{"compound": "NaTiSe2", "space_group": "R-3m", "system": "bands: r2scan, kelvin: 600", "method": "r2SCAN+DMFT on the frontier bands at 600 K", "instantaneous m_loc along one axis (DMFT, frontier bands) [μ_B]": 1.02}
{"compound": "CaNbSe₃", "space_group": "R3̄, no. 148", "system": "bands: r2scan, kelvin: 600", "method": "r2SCAN+DMFT on the frontier bands at 600 K", "instantaneous m_loc along one axis (DMFT, frontier bands) [μ_B]": 1.02}
{"compound": "LiMoO₃", "space_group": "Cc, no. 9", "system": "bands: r2scan, kelvin: 600", "method": "r2SCAN+DMFT on the frontier bands at 600 K", "instantaneous m_loc along one axis (DMFT, frontier bands) [μ_B]": 1}
{"compound": "CsFe₃Mo₂O₁₁", "space_group": "P321, no. 150", "system": "bands: r2scan, kelvin: 600", "method": "r2SCAN+DMFT on the frontier bands at 600 K", "instantaneous m_loc along one axis (DMFT, frontier bands) [μ_B]": 4.93}
{"compound": "Na₂NbSe₃", "space_group": "P6₃/mcm, no. 193", "system": "bands: r2scan, kelvin: 600", "method": "r2SCAN+DMFT on the frontier bands at 600 K", "instantaneous m_loc along one axis (DMFT, frontier bands) [μ_B]": 1.02}
{"compound": "SrCaCrTiO6", "space_group": "Pc", "system": "bands: r2scan, kelvin: 600", "method": "r2SCAN+DMFT on the frontier bands at 600 K", "instantaneous m_loc along one axis (DMFT, frontier bands) [μ_B]": 1.98}
{"compound": "VO₂", "space_group": "P4₂/m, no. 84", "system": "bands: r2scan, kelvin: 600", "method": "r2SCAN+DMFT on the frontier bands at 600 K", "instantaneous m_loc along one axis (DMFT, frontier bands) [μ_B]": 1}
{"compound": "Ca₂MoO₄", "space_group": "Pbca, no. 61", "system": "bands: r2scan, kelvin: 600", "method": "r2SCAN+DMFT on the frontier bands at 600 K", "instantaneous m_loc along one axis (DMFT, frontier bands) [μ_B]": 1.97}
{"compound": "CsVF₅", "space_group": "Pnma, no. 62", "system": "bands: r2scan, kelvin: 600", "method": "r2SCAN+DMFT on the frontier bands at 600 K", "instantaneous m_loc along one axis (DMFT, frontier bands) [μ_B]": 1}